According to HSE, the (110) face of iron aluminum boride Fe₃Al₂B₂ (Cmmm) (t_film = 8.5 Å) has a computed band gap of 0.00 eV.
At the r2SCAN+rVV10 level, SiSn (Pmna) shows a computed band gap of 0.00 eV.
At the LDA level, a (0001)-cut slab of MgAg₃In₃ intermetallic (with a thickness of about 11 Å, orientation given in the ordered crystal's own axes) shows a computed band gap of 0.00 eV.
At the HSE level, the (110) surface of CsAuTe2Se (C2/c) (11.6 Å film) shows a computed band gap of 0.94 eV.